Computed values

cubic Y2O3 (Ia-3), Zn on Y's site, charge +1, spin 1, on the Y site with 6 O at a mean 2.28 Å, about C2 symmetry, nucleus: Y with 6 O at 2.24 to 2.33 Å, 2.26 Å from the atom with the most spin, mean of 2 alike
functional: r2SCAN on HSE06 geometries
remark: a lower, rearranged state exists; the isotropic part lacks core polarization
⁸⁹Y Fermi contact coupling a_iso: 4.21 MHz
⁸⁹Y uniaxial hyperfine constant (A∥ − a_iso)/2: 0.09 MHz